DFT results

| compound | case | theory | remark | result |
|---|---|---|---|---|
| Si(100)-(2×1), with one F on each dimer atom | surface Si atom (bonded to F and 3 Si; 1.5 Å below the surface's top heavy atom; one of 8 alike) | HSE06 ΔSCF on r2SCAN+rVV10 geometries | - | vacuum-referenced Si 2p3/2 core-level binding energy calibrated against one experimental peak 106.81 eV; Si 2p3/2 binding energy shift relative to the substrate peak 1.09 eV |
| Ni(CH2CHCH)Cp adsorbed on Ni/Si-terminated NiSi(111) | - | optB88-vdW//rev-vdW-DF2 | the same calculation in rev-vdW-DF2 missed its lab check | reaction energy of formation from solid nickel, gaseous CH₄ and gaseous H₂ 6.85 eV |